Simulation summary

baddeleyite (zirconium dioxide), nearest-neighbor Ca_Zr–Cl_O pair, charge 0, spin 1/2, on the O site with 3 Zr at a mean 2.09 Å, about C1 symmetry, nucleus: Zr with 6 O at 2.06 to 2.19 Å and 1 Cl at 2.48 Å, 4.42 Å from the atom with the most spin; PBEsol on HSE06 geometries (remark: this charge is never the stable one; the isotropic part is numerically unsure by about 3 MHz; the isotropic part lacks core polarization); isotropic ⁹¹Zr HFCC -2.25 MHz
HfZrO4 (Pc), Y on Zr's site next to interstitial H, polar orthorhombic phase, Hf and Zr in alternate (001) planes, charge -1, spin 1/2, about C1 symmetry, nucleus: Zr with 7 O at 2.05 to 2.25 Å, 3.53 Å from the atom with the most spin; DD-PBE0 on HSE06 geometries (remark: hardly checked against measurements for such a metal; this charge is never the stable one; much of the isotropic part may be the PAW potential's error; the isotropic part is numerically unsure by about 3 MHz; the orbital term is left out, and may be large; the isotropic part lacks core polarization); isotropic ⁹¹Zr HFCC -12.1 MHz